First-principles data

compound & space group & case & theory & remark & result & expt. \\
\hline
Pd2AgSn & Fm-3m & - & PBEsol+DMFT & - & calculated band gap 0.00 eV & - \\
Ta$_2$CSeTe & - & nanosheet & r2SCAN+D3(BJ) & - & ΔH$_f$ -0.68 eV/atom & - \\
NbCuNi & Imma & 1 + 1 superlattice & DFT-PBEsol & - & cell volume per atom 12.9 Å³/atom & - \\
HfGeO$_4$ & I4$_1$/a & - & TASK & - & onset of the high-absorption region (α ≥ 10/μm) 6.258 eV; spectral reflectance at 589 nm 10.39 %; refractive index at 589 nm 1.952; extinction coefficient at 589 nm 0.000; refractive index at 193 nm 2.524; extinction coefficient at 193 nm 0.286 & - \\
intermetallic Sr$_3$Zn & P4/mmm & - & DFT (LDA) & - & mean density of states in a window of roughly ±0.4 eV centred on E$_F$ 0.834 states/eV per atom & - \\
Co3Ni & P4/mmm & - & DFT-r2SCAN & - & calculated band gap 0.00 eV & - \\
intermetallic Y$_2$PdAl & Amm2 & - & DFT-r2SCAN & - & calculated density 5.441 g/cm3; mean distance to the closest neighbouring atom 2.880 Å; lattice constant a 4.445 Å; lattice parameter b 3.832 Å; c 11.15 Å; average distance from Pd to its 2 nearest neighbors 2.711 Å & - \\
Ti$_2$TaNbC$_3$ (titanium tantalum niobium carbide) & P2$_1$/m & superlattice with a 2 + 2 repeat & DFT-r2SCAN & - & calculated band gap 0.00 eV & - \\
ordered Cs$_{0.5}$Rb$_{0.5}$CN & Pm & superlattice with a 1 + 1 repeat & DFT-HSE06 & - & onset of the high-absorption region (α ≥ 10/μm) 7.462 eV; spectral reflectance at 589 nm 4.811 %; refractive index at 589 nm 1.562; extinction coefficient at 589 nm 0.000; refractive index at 193 nm 1.780; extinction coefficient at 193 nm 0.000 & - \\
Ni$_6$SnSb (nickel tin antimonide) & P$\bar{6}$m2 & superlattice with a 1 + 1 repeat & DFT-HSE06 & doubtful: it includes the strain energy of another functional's geometry & ΔH$_f$ -0.17 eV/atom & - \\
intermetallic MnFeIr$_4$Co$_2$ & Pmmm & superlattice with a 1 + 1 repeat & r2SCAN+rVV10 & - & mean density of states in a window of roughly ±0.4 eV centred on E$_F$ 1.055 states/eV per atom; spin polarisation near the Fermi level 8.64 %; largest single-site spin moment (m$_{max}$) 3.114 Bohr magnetons & - \\
intermetallic CoNiPt$_2$ & Pmmm & superlattice with a 1 + 1 repeat & DFT (LDA) & - & total magnetic moment per atom 0.73 μB/atom & - \\
InS (indium sulfide) & Pnnm & - & DFT-PBEsol & - & ΔH$_f$ -0.53 eV/atom & formation enthalpy -32 kcal/mol (298 K) \\
SrH$_2$S$_2$ & - & nanosheet, bilayer, 0° twist, H atop S & HSE12s & - & calculated band gap 4.88 eV & - \\
Fe$_6$ScAlN (iron scandium aluminum nitride) & P4mm & superlattice with a 1 + 1 repeat & MACE-MPA-0 (machine-learned potential) & doubtful: it relaxed to a cell whose proportions differ from the given one's by over 8% & bulk modulus K 154 GPa & - \\
ordered ZrTe$_{0.5}$Se$_{0.5}$ & Pmc2$_1$ & - & MACE-MPA-0 (machine-learned potential) & - & ΔH$_f$ -1.03 eV/atom & - \\
HfZrB (hafnium zirconium boride) & P2/m & superlattice with a 1 + 1 repeat & TM & doubtful: it includes the strain energy of another functional's geometry & ΔH$_f$ -0.54 eV/atom & - \\
intermetallic LaAu$_4$Ag & F$\bar{4}$3m & - & DFT-r2SCAN & - & lattice constant a 7.893 Å; calculated density 13.97 g/cm3; mean distance to the closest neighbouring atom 2.939 Å; average distance from Ag to its 16 nearest neighbors 3.307 Å & - \\
CaMgGeSiN$_4$ & P1 & superlattice with a 2 + 2 repeat & DFT-HSE06 & - & calculated band gap 4.30 eV & - \\
ordered AgAl$_{0.5}$Ga$_{0.5}$S$_2$ & P3m1 & superlattice with a 3 + 3 repeat & DFT-r2SCAN & - & directionally averaged hole effective mass (harmonic mean) 0.734 mₑ & - \\
Mg2Zn4S4TeSe & Cm & - & MACE-MPA-0 (machine-learned potential) & - & ΔH$_f$ -0.90 eV/atom & - \\
AgPtB (silver platinum boride) & P$\bar{6}$m2 & superlattice with a 2 + 2 repeat & DFT-PBEsol & - & cell volume per atom 13.0 Å³/atom & - \\
VTe$_2$ (vanadium telluride) & P$\bar{3}$m1 & - & RPA@PBEsol & doubtful: it includes the strain energy of another functional's geometry & ΔH$_f$ -0.40 eV/atom & - \\
ordered Cd$_{0.5}$Hg$_{0.5}$CN$_2$ & P$\bar{3}$m1 & superlattice with a 3 + 3 repeat & MS-PBEl & - & directionally averaged hole effective mass (harmonic mean) 1.585 mₑ & - \\
BaSrGaNbO6 & F-43m & 1 + 1 superlattice & r2SCAN+rVV10 & - & calculated band gap 3.85 eV & - \\
Zr3SiC & Cmcm & - & PET-OMat-S (machine-learned potential) & - & cell volume per atom 17.2 Å³/atom & - \\
NiAs-type ScTe & - & - & DFT-r2SCAN & - & ΔH$_f$ -1.35 eV/atom & - \\
SrRhNiBiSb & P4/nmm & superlattice with a 1 + 1 repeat & PBEsol+DMFT & - & largest long-lived d-shell local moment in the paramagnetic state 0.123 Bohr magnetons; largest equal-time local magnetic moment of any d shell 1.132 Bohr magnetons; ratio of the quasiparticle effective mass to the band mass 1.174 & - \\
intermetallic La$_2$FeRuAl$_6$ & P4/mmm & superlattice with a 1 + 1 repeat & N12 & - & ΔH$_f$ -0.56 eV/atom & - \\
CaUSi$_4$ (calcium uranium silicide) & I$\bar{4}$m2 & superlattice with a 1 + 1 repeat & PBEsol+SOC & - & total magnetic moment per atom 0.26 μB/atom & - \\
ordered GeHf$_{0.5}$Zr$_{0.5}$O$_3$ & Pc & superlattice with a 2 + 2 repeat & DFT-HSE06 & - & average distance from Hf to its 6 nearest neighbors 2.097 Å; average distance from Zr to its 6 nearest neighbors 2.118 Å & - \\
galena (PbS) & - & - & DFT-PBEsol & - & shear modulus (VRH average) 33.07 GPa; aggregate Young's modulus Y (VRH) 83.84 GPa; C$_{11}$ 148.6 GPa; C$_{12}$ 15.82 GPa; C$_{44}$ 19.90 GPa; polycrystalline Poisson's ratio ν (Hill average) 0.268 & shear modulus 31.9 GPa (galena, 298 K, Voigt-Reuss-Hill average), Young's modulus 70.2 GPa (300 K, from measured sound speeds, ultrasonic pulse-echo), C11 127 GPa (galena, single crystal, 298 K), C12 29.8 GPa (galena, single crystal, 298 K), C44 25 GPa (galena, single crystal, 298 K), Poisson's ratio 0.27 (cubic, polycrystal, 293 K) \\